Computed values

PBEsol predicts that the (0001) surface of CrSn2 in P6222 (5.0 Å film) has a γ_surf of 0.59 J/m².

PBE+D3(BJ) gives a 2D form of Cl₂HfN₂Ti in P2₁/m, No. 11 (2L) a calculated direct band gap of 1.120 eV.

PBEsol predicts that a Nb dopant on a W site (site 2 of 3) in ordered W₀.₅Mo₀.₅Si₂ in P2, No. 3 (1-in-6 replacement) has a cell parameter a of 4.599 Å, a cell length b of 6.566 Å, a unit-cell parameter c of 7.980 Å, an average distance from the dopant site to its 10 nearest neighbors of 2.630 Å and a ΔV_atom/V_atom of 0.559 %.

revPBE predicts that ordered In₀.₅Ga₀.₅Sb in Cm, No. 8 has a calculated band gap of 0.00 eV. Experimentally, In0.5Ga0.5Sb (alloy, F-43m) has a band gap of 0.34 eV.